Computed values

Fe5Co3 (space group Im-3m) / r2SCAN meta-GGA / volume 11 Å³ per atom
KTl4I5 (space group Immm) / r2SCAN+rVV10 / volume 42 Å³ per atom
HoRh4B4 (space group P42/nmc) / r2SCAN meta-GGA / mean Bader basin volume (Ho) 14.0 Å³ / mean Bader basin volume (Rh) 14.7 Å³ / mean Bader basin volume (B) 7.8 Å³
AgZrSi2O7 (space group C2) / r2SCAN meta-GGA / electrons per atom (filled shells, O 2p) 5.1 / band centre from the valence band top (filled shells, O 2p) -2.83 eV
LaTiSiO5 (space group C2/c) / HSE06 hybrid DFT / sizes of the largest moments within atomic spheres (Ti) 0.66 μB
MgV2O2(BO3) (space group Pbam) / r2SCAN+U / mean electron effective mass 5.70 electron masses
BiCoSe (space group Pmn21) / r2SCAN meta-GGA / nearest neighbours (Co–Se) 2.40 Å / nearest neighbours (Bi–Co) 2.58 Å
Zr2Pd2GaSb (space group I-42d) / r2SCAN meta-GGA / mean electron effective mass 0.68 electron masses
FrMnF4 (space group P4/n) / r2SCAN+U / nearest neighbours (Mn–F) 1.83 Å / nearest neighbours (Fr–F) 3.12 Å
Sb3Te (space group R-3m) / r2SCAN+rVV10 / states at the Fermi level 0.58 per eV per atom
CuCr2O7·2H2O (space group P21/c) / r2SCAN+U+rVV10 / calculated least direct gap 2.36 eV
Sc4Rh2Pd3 (space group P-3m1) / r2SCAN meta-GGA (remark: metallic, and in good metals electrons carry most of the heat) / bulk over shear modulus 4.33 / longitudinal sound speed 4.75 km/s / transverse sound speed 1.99 km/s / mean sound speed 2.26 km/s / Debye temperature 262 K / minimum lattice thermal conductivity 0.74 W/(m K)